[MACE-MPA-0 (machine-learned potential)] ordered Mg₀.₂₅Cd₀.₇₅Se₀.₇₅Te₀.₂₅ (P3m1) (remark: without LO-TO splitting): highest phonon wavenumber at q = 0 (without LO–TO splitting) = 233 cm-1
[DFT (PBEsol)] (100) Au₃Ag₂In₂ surface (C2/m), 11.8-Å-thick slab: workfunction = 4.38 eV
[hybrid DFT (HSE06)] WCo₈ (I4/mmm): mean density of states in a window of roughly ±0.4 eV centred on EF = 0.395 states/eV per atom, spin polarization near the Fermi level = 12.41 %, largest atomic spin magnetic moment = 2.152 Bohr magnetons
[DFT (r2SCAN)] Cu₂CdGeSe₄ (copper cadmium germanium selenide) (Pmn2₁): E_form = -0.41 eV per atom
[DFT (r2SCAN)] (001) TmAu₂ surface (I4/mmm), 9.0-Å-thick slab: workfunction = 4.44 eV
[SCAN] WRu₃Ge₄ (R3): calculated band gap = 0.00 eV
[DFT (r2SCAN)] PtCuAl₆ (Pmmm), Zn incorporated on the Al sublattice (ZnAl) (site 1 of 3), 1 of 24 replaced: unit cell dimension a = 2.787 Å, lattice constant b = 5.561 Å, c lattice constant = 7.703 Å, mean dopant–neighbour distance over the 12 closest atoms = 2.834 Å, lattice volume change on a per-atom basis = -0.261 %
[DFT (r2SCAN)] Bi4S3O3 (Cc): calculated band gap = 1.45 eV
[DFT (r2SCAN)] (110) CrMn₂Ga surface (P4/mmm), 6.0-Å-thick slab (remark: doubtful): nearest-neighbor distance averaged over all atoms = 2.617 Å, z_max − z_min of the slab's atomic positions = 5.023 Å, minimum distance between any two atoms = 2.541 Å
[DFT (r2SCAN)] ordered Hg₀.₄Mg₀.₆S₀.₂Te₀.₆Se₀.₂ (Pm): mean nearest-neighbour (NN) distance of selenium for a coordination number of 4 = 2.624 Å, mean nearest-neighbour (NN) distance of tellurium for a coordination number of 4 = 2.792 Å
[optPBE-vdW] PdRh3Ni (Cm) (remark: doubtful: it includes the strain energy of another functional's geometry): formation energy referenced to the I4/m phases of Rh₄Ni and Pd₄Ni = 44.16 meV atom⁻¹
[DFT (LDA)] Cd2Zn2S3Se (R3m), (11-20) surface, 4.0 Å film (remark: doubtful: it includes the strain energy of another functional's geometry): γ_surf = 0.51 J/m2
[hybrid DFT (HSE06)] GaAl₃N₃P (Cm): calculated largest energy gap near the Fermi level = 0.659 eV, calculated E_LUMO − E_HOMO = 0.659 eV
[DFT (PBEsol)] Na6TeSeH2 (Fm-3m): density = 2.938 g cm⁻³, nearest-neighbor distance averaged over all atoms = 2.496 Å, unit cell dimension a = 9.219 Å, mean nearest-neighbour (NN) distance of tellurium for a coordination number of 12 = 3.259 Å, mean nearest-neighbour (NN) distance of selenium for a coordination number of 12 = 3.259 Å
[HISS] (110) ZrNH surface (F4̄3m), 3.5-Å-thick slab: calculated band gap = 3.73 eV
[hybrid DFT (HSE06)] Ba₂Ir₃O₉ (I23), Co incorporated on the Ir sublattice (CoIr), 1 of 6 replaced (remark: doubtful: the cells may be in different spin or electronic states, so their differences needn't come from the stated change): mean density of states in a window of roughly ±0.4 eV centred on EF = 0.046 states/eV per atom
[DFT (r2SCAN)] Zr₅Sn₃S (P6₃/mcm), neutral Zr-site vacancy (VZr) (17-fold site), 36-atom supercell, elemental reference states: E_f = 2.39 eV
[HISS] (110) CuAl₈ surface (I4/mmm), 11.9-Å-thick slab: calculated band gap = 0.00 eV
[r²SCAN+SOC] (100) Ba₄Bi₂S surface (C2/m), 12.3-Å-thick slab: calculated band gap = 0.21 eV
[MS1] LaFe₂Si, thin film exposing the (112̄0) face, around 8 Å in thickness, indices relative to the ordered structure's axes, outermost Fe exchanged for Os: net magnetization = 0.47 μB/atom
[DFT (r2SCAN)] YRh₅SnP₂ (P4/mmm), Ga incorporated on the Sn sublattice (GaSn), 1 of 4 replaced: mean density of states in a window of roughly ±0.4 eV centred on EF = 0.431 states/eV per atom
[PET-OMat-S (machine-learned potential)] Fe₅Al₂ (R3̄m): V/N = 11.9 Å³ per atom
[DFT (r2SCAN)] V2PtSi2 (P4/mbm), (100) surface, 6.2 Å film: mean density of states in a window of roughly ±0.2 eV centred on EF = 0.660 states/eV per atom
[hybrid DFT (HSE06)] Hf₃PtS₈, freestanding sheet: E_vac − E_VBM = 6.84 eV
[DFT (r2SCAN)] Ba3As2S8 (P-3m1): me* = 0.41 m₀
[DFT (r2SCAN)] ordered CaAuMg₁.₅Zn₀.₅Ga (C2): bulk modulus B0 = 59 GPa
[DFT (r2SCAN)] CaCoNiGe₂ (I4̄m2): unit cell dimension a = 4.025 Å, c lattice constant = 10.07 Å, density = 6.168 g cm⁻³, nearest-neighbor distance averaged over all atoms = 2.498 Å, minimum distance between any two atoms = 2.337 Å
[rev-vdW-DF2] (112̄0) ordered ZnW₀.₅Mo₀.₅N₂ surface (P6̄m2), 7.2-Å-thick slab (remark: doubtful: it includes the strain energy of another functional's geometry): γ_surf = 2.75 J/m2
[PET-OMAD-S (machine-learned potential)] La5CSe4 (I4), neutral H interstitial, 40-atom cell, from the pure elements: E_f = -0.75 eV
[DFT (PBEsol)] TaAu₅ (P4/mmm): E_form = -0.06 eV per atom
[DFT (PBEsol)] Ti2GeO6 (P42/mnm), (001) surface, 17.6 Å film: γ_surf = 1.89 J/m2
[DFT (r2SCAN)] SrBiCuS₂Te (Cmcm): E_form = -0.91 eV per atom